When YTl2InCl6 in R3 is calculated with hybrid DFT (HSE06), the min. optical phonon freq. at Γ (imag. as negative) is 30.34 cm⁻¹.
We ran HISS on ZnCdGeSiAs<sub>4</sub> in I-4 and found that its mixing energy relative to Zn<sub>2</sub>GeSiAs<sub>4</sub> and Cd<sub>2</sub>GeSiAs<sub>4</sub> in the I-42m structure is 6.995 meV/atom.